Simulation summary

- junction formed by annealing 20 nm of Si containing 5×10²⁰ cm⁻³ P over a background doping of 3×10¹⁸ cm⁻³ Ga for 0.05 s at 1250 °C: VASP (r2SCAN) with the Fermi model junction shift due to drive-in 52.2 nm, sheet resistance R_sq 126 Ω/sq, doping abruptness at the junction 5.20 nm/decade, surface active concentration C_act 21.4 10¹⁹ cm⁻³